Computed values

formula, symmetry, system, theory, result
In3NiPd(10-10) slab, P-3m1, thickness t = 3.8 Å, DFT-PBEsol, WF 4.27 eV
Sc2CS(11-20) slab, P63/mmc, thickness t = 6.8 Å, DFT-HSE06, theoretical lowest direct band-gap energy E_dir 1.799 eV